1. (100)-oriented Si<sub>0.5</sub>Ge<sub>0.5</sub> with a 2×1 surface whose dimer atoms each carry one H, etch step (*GeH)(*Si)2Si(OH) + H2O(g) → (*Si)2Si(OH)2 + *GeH2 (H2O breaking the Si-Ge dimer bond), reactant geometry at Si: r(Si–O) = 1.66, r(Si–Si) = 2.35 and 2.36, r(Si–Ge) = 2.47 Å, scissile bond 2.47 Å, A<sub>cell</sub> = 1.22 nm²: transition-state theory on HSE06-D3(BJ)//r²SCAN+rVV10 (remark: r2SCAN+rVV10 missed its lab check on barriers; one random arrangement of the alloy) log₁₀[r(1 Torr, 25 °C)/s⁻¹] for reaction from the gas phase (r per free site) -11.5, log₁₀[r(1 Torr, 250 °C)/s⁻¹] for reaction from the gas phase (r per free site) -5.7, log₁₀[r(1 Torr, 600 °C)/s⁻¹] for reaction from the gas phase (r per free site) -2.5, log10(k/s⁻¹) for barrier crossing from the adsorbed state at 25 °C -8.0, log10(k/s⁻¹) for barrier crossing from the adsorbed state at 250 °C 0.4, log10(k/s⁻¹) for barrier crossing from the adsorbed state at 600 °C 4.8
2. 6-layer WS<sub>2</sub> nanosheet in an AbA-BcB-CaC-AbA-BcB-CaC arrangement, stacking written from the bottom layer up, anion sites capitalized: HSE06 on r²SCAN+rVV10 geometries (remark: not checked against measurements) ⟨φ⟩_2 − ⟨φ⟩_1 (layer averages of the electrostatic potential at the atoms, numbered from the lowest layer) -41.7 mV, ⟨φ⟩_3 − ⟨φ⟩_2 (layer averages of the electrostatic potential at the atoms, numbered from the lowest layer) -49.3 mV, ⟨φ⟩_4 − ⟨φ⟩_3 (layer averages of the electrostatic potential at the atoms, numbered from the lowest layer) -49.7 mV, ⟨φ⟩_5 − ⟨φ⟩_4 (layer averages of the electrostatic potential at the atoms, numbered from the lowest layer) -49.7 mV, ⟨φ⟩_6 − ⟨φ⟩_5 (layer averages of the electrostatic potential at the atoms, numbered from the lowest layer) -54.4 mV